Simulation summary

- Co2NbGa (space group Fm-3m): PBEsol ω_p for majority-spin electrons 2.9 eV, N(E_F) for majority spin 0.23 per eV per atom, majority-spin electron–phonon coupling constant λ 0.27, transport e-ph coupling strength of majority-spin electrons 0.30
- SiSeS (space group P21/c), at 300 K: r2SCAN+rVV10 median v_g of heat-carrying phonons along the direction of lowest κ 1.2 km/s, median heat-carrier lifetime in the least thermally conductive direction 16 ps
- Ca2CoO6Te (space group P21/c, no. 14): r2SCAN+U constant-volume specific heat capacity at 298 K 0.534 J/g·K
- Ge3Ru2 (space group Pbcn, no. 60): r2SCAN+SOC (remark: The undoped crystal's own electrons and holes change the coefficient by 10 μV/K or more up to 10¹⁸ per cm³ at 600 K and up to 10¹⁹ at 900 K, and the second set's often at heavier doping and lower temperature too. Those values hang on the gap, and on giving electrons and holes the same relaxation time. In the DFT code and without spin-orbit coupling, HSE06 gives these bands a gap of 0.87 eV) intrinsic conductivity normalised by the relaxation time τ at room temperature 0.00010 ×10¹⁸ per Ω m s, intrinsic conductivity normalised by the relaxation time τ at 600 K 0.045 ×10¹⁸ per Ω m s, intrinsic conductivity normalised by the relaxation time τ at 900 K 0.39 ×10¹⁸ per Ω m s